Computed values

* Ga3Al2N2As3 (Cm): PBEsol lattice constant a 19.05 Å, lattice constant b 3.641 Å, lattice constant c 5.125 Å
* Zr3SnTe8 (P63mc): LAK density of states within about 0.4 eV of the Fermi level 0.299 states/eV per atom